First-principles data

According to r2SCAN+D3(BJ), CdI2-type SiS2 (P-3m1) (+2.25% uniaxial strain along [11-20]) has a lowest zone-centre optic mode frequency (negative when imaginary) of 236.3 cm^-1.
According to DFT-PBEsol, Ge5Si (Imm2) has a lowest zone-centre optic mode frequency (negative when imaginary) of 76.83 cm^-1, an average κL at room temperature of 38.78 W/m·K and a directionally averaged lattice thermal conductivity at room temperature without isotope scattering of 43.27 W/m·K.
At the DFT-HSE06 level, ScGd3C (Pm-3m) shows a single-crystal elastic constant C44 of 20.64 GPa, a highest spin magnetic moment among all atomic sites of 7.174 μB, an isotropic Poisson ratio (VRH) of 0.313, a polycrystalline longitudinal sound velocity of 3.941 km s⁻¹, a polycrystalline shear wave velocity of 2.055 km s⁻¹ and a Debye temperature from elastic constants of 230.2 K.
According to DFT-HSE06, RuVO4 (Cmmm) (remark: doubtful: the cells may be in different spin or electronic states, so their differences needn't come from the stated change) has a density of states within about 0.2 eV of the Fermi energy of 0.314 states/eV per atom.